Simulation summary

Ag2AlNi [#216], at the lattice parameters of NiCu2Al | DFT-LDA | electronic DOS in a window of about ±0.2 eV centered on the Fermi energy: 0.316 states/eV per atom | mean carrier speed at the Fermi energy: 10.29 10⁵ m/s | maximum spin magnetic moment on a single atom: 0.000 Bohr magnetons
CdCl2-type CdBr2 [R-3m] | PBE+D3(BJ) (remark: doubtful) | c-axis phonon thermal conductivity κ_ph at T = 300 K: 0.685 W/m-K
HgSe2TeZn2 [#156] | DFT (PBE) | elastic modulus C44: 17.80 GPa | Hill-averaged Poisson ratio: 0.314 | v_L (polycrystal): 3.444 km s⁻¹ | S-wave velocity of the polycrystalline material: 1.794 km s⁻¹ | Debye characteristic temperature from elastic data: 197.4 K
Al2AsP [P-4m2] | DFT (PBE) | computed energy gap: 1.26 eV